Compound & Case & Functional & Remark & Result \\
\hline
pristine bixbyite-type In$_{2}$O$_{3}$(111) & B atom (in BCl2; bonded to 2 Cl, and to O of the surface) of reacted BCl3 (split into BCl2 (on O) and Cl (on In)), surface coverage 0.56 nm⁻² & PBEsol ΔSCF on r2SCAN+rVV10 geometries & its lab check passed, but had no case like this; other products may be lower & binding energy E$_{b}$ of the boron 1s level with respect to the vacuum level of the surface without adsorbates (calibrated to one measured line) 197.84 eV \\
clean (0001) surface of cobalt & B atom (in B2H5; bonded to 4 H and B) of the adsorbed product of the step B2H6 → H* + B2H5* (B2H6 dissociates at its B-H bond), surface coverage 1.19 nm⁻² & RPBE ΔSCF on r2SCAN+rVV10 geometries & its lab check passed, but had no case like this; the product may have lower forms & B 1s binding energy (referenced to the Fermi level, calibrated to one measured line) 188.93 eV \\
pristine C54 TiSi$_{2}$(001) & B atom (bonded to 3 C, and to Si of the surface) of intact adsorbed BMe3, surface coverage 0.64 nm⁻² & r2SCAN ΔSCF on r2SCAN+rVV10 geometries & its lab check passed, but had no case like this; the thin slab distorts; the surface is metastable, as it has a lower form; a bond of the surface opens & B 1s binding energy (referenced to the Fermi level, calibrated to one measured line) 188.45 eV \\
α-cristobalite SiO2(101) with 4.9 single silanols per nm² & B atom (in C4H10BO2; bonded to 2 O, and to O of the surface) of the adsorbed product of the step O-H* + B(OEt)3 → O-B(OEt)2* + EtOH, coverage 0.61 per nm² & PBEsol ΔSCF on r2SCAN+rVV10 geometries & its lab check passed, but had no case like this; the product may have lower forms & binding energy E$_{b}$ of the boron 1s level with respect to the vacuum level of the surface without adsorbates (calibrated to one measured line) 198.21 eV \\
bare (010) β-Ga$_{2}$O$_{3}$ & B atom (in BCl2; bonded to 2 Cl, and to 2 O of the surface) of reacted BCl3 (split into BCl2 (on Ga and O) and Cl (on Ga)), surface coverage 0.73 nm⁻² & HSE06 ΔSCF on r2SCAN+rVV10 geometries & its lab check passed, but had no case like this; the surface is metastable, as it has a lower form; other products may be lower & binding energy E$_{b}$ of the boron 1s level with respect to the vacuum level of the surface without adsorbates (calibrated to one measured line) 199.28 eV \\
bare Si$_{0.5}$Ge$_{0.5}$(100) slab with surface dimers buckled in a p(2 × 2) pattern & B atom (in BCl2; bonded to 2 Cl, and to Ge of the surface) of reacted BCl3 (split into BCl2 (on Ge) and Cl (on Si)), surface coverage 0.82 nm⁻² & HSE06 ΔSCF on r2SCAN+rVV10 geometries & its lab check passed, but had no case like this; one random arrangement of the alloy; other products may be lower; less sure, as electrons probably drifted into a level that the hole pulls down & binding energy E$_{b}$ of the boron 1s level with respect to the vacuum level of the surface without adsorbates (calibrated to one measured line) 196.26 eV \\
bare (0001) β-Si$_{3}$N$_{4}$ & B atom (in B2H5; bonded to 3 H and B, and to N of the surface; B-B 1.85 Å, B-surface N 1.54 Å) of reacted B2H6 (split into B2H5 (on N and Si) and H (on Si)), surface coverage 0.67 nm⁻² & r2SCAN ΔSCF on r2SCAN+rVV10 geometries & its lab check passed, but had no case like this; the surface is metastable, as it has a lower form; other products may be lower & binding energy E$_{b}$ of the boron 1s level with respect to the vacuum level of the surface without adsorbates (calibrated to one measured line) 196.60 eV \\
fluorinated wurtzite ZnO(10$\bar{1}$0) slab, 11.9 F per nm² & B atom (in B2H6; bonded to 4 H) of reacted B2H6 (rearranged), surface coverage 0.75 nm⁻² & PBEsol ΔSCF on r2SCAN+rVV10 geometries & its lab check passed, but had no case like this; the surface is metastable, as it has a lower form; other products may be lower & binding energy E$_{b}$ of the boron 1s level with respect to the vacuum level of the surface without adsorbates (calibrated to one measured line) 194.93 eV \\